Computed values

r²SCAN+rVV10 run on Ba5GeBi2 (Pnma) finished: electron effective mass = 0.62 electron masses